Compound & Space group & Method & Density of states within about 0.2 eV of the Fermi energy [states/eV per atom] & Spin polarization near the Fermi level [%] & max. atomic spin moment m$_s$ [μB] \\
\hline
FePt$_2$Si & Fmmm, orthorhombic & PBEsol & 0.486 & -32.20 & 2.296 \\